{"formula": "hydroxylated monoclinic HfO2(-111), with 2.3 terminal OH and 2.3 bridging OH per nm²", "case": "C atom (bonded to 2 H, O and C) of intact adsorbed EtOH, coverage 0.76 per nm²", "xc": "PBEsol ΔSCF on r2SCAN+rVV10 geometries", "remark": "not checked against measurements", "core-level C 1s binding-energy shift (relative to C bonded to 2 H, O and C in gaseous EtOH) [eV]": -0.90}
{"formula": "amorphous SiO2 with 4.1 Si-CH3 per nm²", "case": "C atom (in a molecule with no bond to the surface; bonded to H, 2 C and Hf; one of 5 alike) of intact adsorbed HfCp(NMe2)3, coverage 0.69 per nm²", "xc": "PBEsol ΔSCF on r2SCAN+rVV10 geometries", "remark": "not checked against measurements; one small patch, and a learned potential made the glass", "C 1s core-level shift (CLS) referenced to the C atom with H, 2 C and Hf neighbors in an isolated HfCp(NMe2)3 molecule [eV]": -0.81}
{"formula": "hydroxylated monoclinic ZrO2(-111), with 4.5 bridging OH per nm²", "case": "C atom (in C5H6OZr; bonded to H, 2 C and Zr; one of 5 alike) of the adsorbed product of the step (O)2Zr(C5H5)(NMe2)* + H2O → (O)2Zr(C5H5)(OH)* + HNMe2 (earlier: ZrCp(NMe2)3 binds at O-H and loses NMe2 as HNMe2, then the grafted group loses NMe2 as HNMe2 to another O-H), coverage 0.75 per nm²", "xc": "r2SCAN ΔSCF on r2SCAN+rVV10 geometries", "remark": "not checked against measurements; the product may have lower forms", "core-level C 1s binding-energy shift (relative to C bonded to H, 2 C and Zr in gaseous ZrCp(NMe2)3) [eV]": -0.58, "initial-state part of the C 1s shift (relative to C bonded to H, 2 C and Zr in gaseous ZrCp(NMe2)3) [eV]": 0.24, "final-state (screening) part of the C 1s shift (relative to C bonded to H, 2 C and Zr in gaseous ZrCp(NMe2)3) [eV]": -0.82}
{"formula": "clean NiAl(110)", "case": "C atom (bonded to 2 H, N and C) of intact adsorbed HNEtMe, coverage 1.08 per nm²", "xc": "RPBE ΔSCF on r2SCAN+rVV10 geometries", "remark": "not checked against measurements; the hole is probably overscreened in this small cell", "core-level C 1s binding-energy shift (relative to C bonded to 2 H, N and C in gaseous HNEtMe, after adding the adsorbate-free surface's work function) [eV]": -0.58}
{"formula": "Mo(110), with half a layer of O in threefold hollows (2×1)", "case": "C atom (in C4H10AlO; bonded to 3 H and C; one of 2 alike) of reacted AlMe2(OiPr) (split into C4H10AlO (on Mo and O) and CH3 (on Mo)), coverage 0.89 per nm²", "xc": "r2SCAN ΔSCF on r2SCAN+rVV10 geometries", "remark": "not checked against measurements; other products may be lower; the hole is probably overscreened in this small cell", "core-level C 1s binding-energy shift (relative to C bonded to 3 H and C in gaseous AlMe2(OiPr), after adding the adsorbate-free surface's work function) [eV]": -0.07, "final-state (screening) part of the C 1s shift (relative to C bonded to 3 H and C in gaseous AlMe2(OiPr), after adding the adsorbate-free surface's work function) [eV]": -1.50}
{"formula": "Si(100)-(2×1) with two Cl atoms per dimer, one at each end", "case": "C atom (bonded to 3 H and N; one of 2 alike) of intact adsorbed 1,3-dimethylimidazol-2-ylidene, coverage 0.85 per nm²", "xc": "r2SCAN ΔSCF on r2SCAN+rVV10 geometries", "remark": "not checked against measurements; a bond of the surface opens", "core-level C 1s binding-energy shift (relative to C bonded to 3 H and N in gaseous IMe) [eV]": -0.38, "initial-state part of the C 1s shift (relative to C bonded to 3 H and N in gaseous IMe) [eV]": 1.67, "final-state (screening) part of the C 1s shift (relative to C bonded to 3 H and N in gaseous IMe) [eV]": -2.05}
{"formula": "4H-SiC", "sg": "P63mc", "case": "interstitial C next to interstitial O, 4H polytype, charge 0, on the C site with 4 Si at 1.88 to 1.90 Å, atom: C with 2 C at 1.52 to 1.53 Å and 2 Si at 1.72 to 2.01 Å, part of the defect", "xc": "HSE06 ΔSCF on r2SCAN geometries", "remark": "such values missed their lab check", "C 1s BE shift referenced to the mean over C sites in the pristine host [eV]": -0.45}
{"formula": "bare amorphous InGaZnO4", "case": "C atom (in C10H30N5Ta; bonded to 3 H and N; one of 10 alike) of reacted Ta(NMe2)5 (split into C8H24N4Ta (on Ga and O) and C2H6N (on Ga)), coverage 0.86 per nm²", "xc": "r2SCAN ΔSCF on r2SCAN+rVV10 geometries", "remark": "not checked against measurements; one small patch, and a learned potential made the glass; other products may be lower", "core-level C 1s binding-energy shift (relative to C bonded to 3 H and N in gaseous Ta(NMe2)5) [eV]": 0.58, "initial-state part of the C 1s shift (relative to C bonded to 3 H and N in gaseous Ta(NMe2)5) [eV]": 1.62, "final-state (screening) part of the C 1s shift (relative to C bonded to 3 H and N in gaseous Ta(NMe2)5) [eV]": -1.04}
{"formula": "bare W(110)", "case": "C atom (in C3H9Si; bonded to 3 H and Si) of reacted SiMe3Cl (split into C3H9Si (on W) and Cl (on W)), coverage 0.88 per nm²", "xc": "r2SCAN ΔSCF on r2SCAN+rVV10 geometries", "remark": "not checked against measurements; other products may be lower", "C 1s XPS chemical shift vs. C bonded to 3 H and Si in TMCS vapor with the work function of the adsorbate-free surface added [eV]": -1.49, "initial-state part of the C 1s shift (relative to C bonded to 3 H and Si in gaseous SiMe3Cl, after adding the adsorbate-free surface's work function) [eV]": 0.88, "final-state (screening) part of the C 1s shift (relative to C bonded to 3 H and Si in gaseous SiMe3Cl, after adding the adsorbate-free surface's work function) [eV]": -2.37}
{"formula": "β-Si3N4 (0001) facet functionalized with NH2 at 6.0/nm² and NH at 6.0/nm²", "case": "C atom (bonded to 3 F and C; C-F 1.32 to 1.36 Å, C-C 1.55 Å) of intact adsorbed hexafluoroacetylacetone (enol), coverage 0.67 per nm²", "xc": "PBEsol ΔSCF on r2SCAN+rVV10 geometries", "remark": "not checked against measurements; at best metastable, as a reacted form is lower; less sure, as electrons probably drifted into a level that the hole pulls down", "ΔE_B(C 1s) relative to the free Hhfac molecule's C bonded to 3 F and C (non-H neighbours at 1.34, 1.34, 1.34 and 1.52 Å) [eV]": -3.20}
{"formula": "bare NiSi (010) substrate (Pnma axes, b < a, c)", "case": "C atom (bonded to 3 H and Al) of intact adsorbed AlMe3, coverage 0.89 per nm²", "xc": "RPBE ΔSCF on r2SCAN+rVV10 geometries", "remark": "not checked against measurements; the thin slab distorts; the surface is metastable, as it has a lower form; at best metastable, as a reacted form is lower", "shift in C 1s binding energy from that of C bonded to 3 H and Al in gaseous trimethylaluminum (TMA), after adding the surface's pre-adsorption work function [eV]": -1.42}
{"formula": "(2×2)-O_hcp/Ru(0001) at θ_O = 0.25", "case": "C atom (bonded to 3 H, and to 3 Ru of the surface) of intact adsorbed CH3, coverage 0.99 per nm²", "xc": "RPBE ΔSCF on r2SCAN+rVV10 geometries", "remark": "not checked against measurements", "C 1s binding energy shift relative to C bonded to 4 H in gas-phase CH4, with the work function of the adsorbate-free surface added [eV]": -1.87}
{"formula": "corundum (Al2O3)", "case": "chlorine at the oxygen position complexed with carbon at the oxygen position, charge +1, atom: C with 4 Al at 1.97 to 2.08 Å and 1 Cl at 1.99 Å, part of the defect", "xc": "PBEsol ΔSCF on r2SCAN geometries", "remark": "such values missed their lab check; less sure, as charge may have moved towards the hole", "ΔE_B(C 1s) relative to C_Al (q = +1) [eV]": -7.56}
{"formula": "bare TiN(100)", "case": "C atom (bonded to 3 H and Si; one of 3 alike) of intact adsorbed SiMe3(OEt), coverage 0.86 per nm²", "xc": "r2SCAN ΔSCF on r2SCAN+rVV10 geometries", "remark": "not checked against measurements; the hole is probably overscreened in this small cell", "core-level C 1s binding-energy shift (relative to C bonded to 3 H and Si in gaseous SiMe3(OEt), after adding the adsorbate-free surface's work function) [eV]": -1.34, "final-state (screening) part of the C 1s shift (relative to C bonded to 3 H and Si in gaseous SiMe3(OEt), after adding the adsorbate-free surface's work function) [eV]": -2.11}
{"formula": "SiO2 on the polar faces of 4H-SiC (model 3)", "case": "C atom (bonded to 3 Si at 1.88 Å; 0.0 Å from the defect's centre; 0.4 Å into the amorphous SiO2 from the interface at the Si face (0001) of 4H-SiC) at a C dangling bond (backed by three Si, a C adatom on the hollow site) (charge -1; 0.4 Å into the amorphous SiO2 from the interface at the Si face (0001) of 4H-SiC) in a stack", "xc": "PBEsol ΔSCF on HSE06 geometries", "remark": "atoms' shifts narrowly missed their lab check; one small model of the interface", "ΔBE (C 1s, same atom, with defect minus without) [eV]": -1.75, "C 1s core-level shift in the initial-state approximation, with respect to the same atom in the absence of the defect [eV]": -1.37, "C 1s ΔBE, final-state part (with defect minus without, same atom) [eV]": -0.38}
{"formula": "adsorbate-free Cu(111)", "case": "C atom (bonded to H and 2 C; one of 3 alike) of intact adsorbed benzaldehyde, coverage 1.14 per nm²", "xc": "PBEsol ΔSCF on r2SCAN+rVV10 geometries", "remark": "not checked against measurements", "core-level C 1s binding-energy shift (relative to C bonded to H and 2 C in gaseous benzaldehyde, 1.39 and 1.39 Å from its heavy neighbours, after adding the adsorbate-free surface's work function) [eV]": -1.56}
{"formula": "clean RuAl(110)", "case": "C atom (in C4H4S; bonded to H and C, and to Al and 2 Ru of the surface) of reacted thiophene (rearranged), coverage 1.00 per nm²", "xc": "r2SCAN ΔSCF on r2SCAN+rVV10 geometries", "remark": "not checked against measurements; other products may be lower", "core-level C 1s binding-energy shift (relative to C bonded to H, C and S in gaseous thiophene, after adding the adsorbate-free surface's work function) [eV]": -2.38, "initial-state part of the C 1s shift (relative to C bonded to H, C and S in gaseous thiophene, after adding the adsorbate-free surface's work function) [eV]": 0.98, "final-state (screening) part of the C 1s shift (relative to C bonded to H, C and S in gaseous thiophene, after adding the adsorbate-free surface's work function) [eV]": -3.36}
{"formula": "adsorbate-free (111) surface of CoSi2 with Si/Co/Si as its top three atomic layers", "case": "C atom (bonded to H and 2 C; one of 5 alike) of intact adsorbed aniline, coverage 0.91 per nm²", "xc": "r2SCAN ΔSCF on r2SCAN+rVV10 geometries", "remark": "not checked against measurements", "C 1s core-level shift relative to C bonded to H and 2 C in gas-phase aniline (heavy-atom neighbors at 1.39 and 1.39 Å), with the work function of the adsorbate-free surface added [eV]": -0.32, "initial-state part of the C 1s shift (relative to C bonded to H and 2 C in gaseous aniline, 1.39 and 1.39 Å from its heavy neighbours, after adding the adsorbate-free surface's work function) [eV]": 1.72, "final-state (screening) part of the C 1s shift (relative to C bonded to H and 2 C in gaseous aniline, 1.39 and 1.39 Å from its heavy neighbours, after adding the adsorbate-free surface's work function) [eV]": -2.04}